Formula & Symmetry & System & Method & Remark & Total magnetic moment per atom [Bohr magnetons per atom] \\
\hline
Bi2MnFeO6 & R3 & -3% biaxial strain in the (0001) plane & LDA & - & 0.70 \\
MnFePtCo & P4mm & uniaxially strained by -3% along [001] & PBEsol & - & 2.15 \\
Fe$_2$Co$_3$Ga & P4/mmm & biaxial ε$_∥$ = +1.5%, (100) plane & PBE & - & 1.58 \\
Fe$_6$GaAs & P$\bar{6}$m2 & antiferromagnetic order between adjacent (0001) planes & PBEsol & - & 0.01 \\
CsVBr$_3$ & P6$_3$/mmc & biaxial ε$_∥$ = +4.5%, (10$\bar{1}$0) plane & r2SCAN & not the ground state & 0.60 \\
K2NiF4 & I4/mmm & - & vdW-DF-cx & - & 0.29 \\
Y2Ag2V3O10 & I4/mmm & - & PBE+U & - & 0.15 \\
CoNiCu & Cm & uniaxially strained by -3% along [010] & PBEsol & - & 0.71 \\
TaNb4VN6 & P4/mmm & - & WC & - & 0.08 \\
Ni$_3$CuSnP$_{10}$ & R3m & - & PBE & - & 0.00 \\
Fe$_2$PtNi$_5$ & Pmmm & - & rev-vdW-DF2 & - & 1.18 \\
Sr2RuSnO6 & P4/mmm & at 5 GPa & AM05 & - & 0.00 \\
MoReSe4 & P-6m2 & - & r2SCAN & doubtful & 0.17 \\
FeAg & R$\bar{3}$m & +1.6% biaxial strain parallel to (10$\bar{1}$0), zero out-of-plane strain & WC & - & 1.43 \\
BaLaFe$_2$O$_6$ & Fm$\bar{3}$m & moments aligned ferromagnetically & PBEsol & - & 0.66 \\
FePtNi$_2$ & P2/m & - & WC & - & 1.16 \\